Simulation summary

r2SCAN with HSE06 band edges gives the As_S defect in CdGa₄As₄S [R3m] (in the growth that favours it most) an energy of formation for net charge 0 with the electron chemical potential at the VBM of 0.95 eV and an energy of formation for net charge -1 with the electron chemical potential at the VBM of 0.99 eV.